formula, space group, system, method, remark, magnetic moment per atom [μB per atom], experimental value
iron diantimonide, "I4/mcm, tetragonal", +1% axial strain in the [001] direction, optB86b-vdW, -, 0.0, -
CoCu, "Pmm2, orthorhombic", +1.5% biaxial strain parallel to (001), PBE, -, 0.8, -
NbO4V, "I-4m2, tetragonal", -, PBEsol, -, 0.3, -
CoPd, "C2/m, monoclinic", +0.5% biaxial strain parallel to (100), PBE, -, 1.1, unstrained CoPd (phase not stated): saturation moment per atom = 1.16 μB
AlCo4Fe2In, "R-3m, rhombohedral", -, PBE, -, 1.3, -
Mo2O8TiV, "Pmmm, orthorhombic", -, r²SCAN, doubtful: the cell isn't fully relaxed, 0.2, -
Fe2PtNi, Pmmm, -, LDA, -, 1.6, -
Ca2Fe9O17Sr2, "C2, monoclinic", -, r²SCAN, -, 0.5, -